{"formula": "BiCaZr", "sg": "P4/nmm, no. 129", "xc": "r2SCAN+rVV10", "elastic constant (C11) [GPa]": 102, "elastic constant (C12) [GPa]": 57.6, "elastic constant (C13) [GPa]": 29.1, "elastic constant (C33) [GPa]": 112, "elastic constant (C44) [GPa]": 33.1, "elastic constant (C66) [GPa]": 53.5}
{"formula": "CaYNi2", "sg": "Amm2", "xc": "DFT-r2SCAN", "elastic constant (C44) [GPa]": 34.2, "elastic constant (C55) [GPa]": 33.3, "elastic constant (C66) [GPa]": 31.5}
{"formula": "AuLa2Rh2Si3", "sg": "Amm2, no. 38", "xc": "DFT-r2SCAN", "elastic constant (C11) [GPa]": 222, "elastic constant (C12) [GPa]": 86.3, "elastic constant (C13) [GPa]": 90.1, "elastic constant (C22) [GPa]": 195, "elastic constant (C23) [GPa]": 88.2, "elastic constant (C33) [GPa]": 187}
{"formula": "InIrO4", "sg": "P21/c, no. 14", "xc": "DFT-r2SCAN", "elastic constant (C44) [GPa]": 140, "elastic constant (C55) [GPa]": 91.9, "elastic constant (C66) [GPa]": 136, "elastic constant (C15) [GPa]": 47.5, "elastic constant (C25) [GPa]": -11.4, "elastic constant (C35) [GPa]": 35.3}
{"formula": "AuSe2TeY4", "sg": "P2/m, no. 10", "xc": "r2SCAN+rVV10", "elastic constant (C44) [GPa]": 54.5, "elastic constant (C55) [GPa]": 54.8, "elastic constant (C66) [GPa]": 34.3, "elastic constant (C15) [GPa]": -19.0, "elastic constant (C25) [GPa]": 25.3, "elastic constant (C35) [GPa]": -1.8}
{"formula": "RbNb2PSe10", "sg": "Pc", "xc": "r2SCAN+rVV10", "elastic constant (C11) [GPa]": 29.4, "elastic constant (C12) [GPa]": 9.9, "elastic constant (C13) [GPa]": 15.5, "elastic constant (C22) [GPa]": 30.3, "elastic constant (C23) [GPa]": 14.2, "elastic constant (C33) [GPa]": 79.7}
{"formula": "Cl2Cu5O12Se4", "sg": "P21/c, no. 14", "xc": "DFT-r2SCAN", "elastic constant (C44) [GPa]": 27.3, "elastic constant (C55) [GPa]": 23.3, "elastic constant (C66) [GPa]": 13.9, "elastic constant (C15) [GPa]": 15.2, "elastic constant (C25) [GPa]": -0.6, "elastic constant (C35) [GPa]": 14.0}
{"formula": "Mn5Ti(PO4)6", "sg": "P1", "xc": "r2SCAN+U", "elastic constant (C44) [GPa]": 58.6, "elastic constant (C55) [GPa]": 57.0, "elastic constant (C66) [GPa]": 44.2, "elastic constant (C14) [GPa]": -0.3, "elastic constant (C15) [GPa]": -1.9, "elastic constant (C16) [GPa]": -0.5}
{"formula": "CeHf3O8", "sg": "P-1, no. 2", "xc": "DFT-r2SCAN", "elastic constant (C44) [GPa]": 69.4, "elastic constant (C55) [GPa]": 91.5, "elastic constant (C66) [GPa]": 41.0, "elastic constant (C14) [GPa]": 24.9, "elastic constant (C15) [GPa]": -9.5, "elastic constant (C16) [GPa]": -47.2}
{"formula": "Mn4O15Sr7", "sg": "P21/c, no. 14", "xc": "r2SCAN+U", "elastic constant (C11) [GPa]": 238, "elastic constant (C12) [GPa]": 72.3, "elastic constant (C13) [GPa]": 79.4, "elastic constant (C22) [GPa]": 200, "elastic constant (C23) [GPa]": 63.3, "elastic constant (C33) [GPa]": 202}
{"formula": "Ge2La4SSe", "sg": "P2/m, no. 10", "xc": "r2SCAN+rVV10", "elastic constant (C44) [GPa]": 49.2, "elastic constant (C55) [GPa]": 52.0, "elastic constant (C66) [GPa]": 39.7, "elastic constant (C15) [GPa]": -19.4, "elastic constant (C25) [GPa]": 16.2, "elastic constant (C35) [GPa]": 1.1}
{"formula": "C16H12N2O", "sg": "P1, no. 1", "xc": "r2SCAN+rVV10", "elastic constant (C11) [GPa]": 15.2, "elastic constant (C12) [GPa]": 6.8, "elastic constant (C13) [GPa]": 8.9, "elastic constant (C22) [GPa]": 18.0, "elastic constant (C23) [GPa]": 7.6, "elastic constant (C33) [GPa]": 14.5}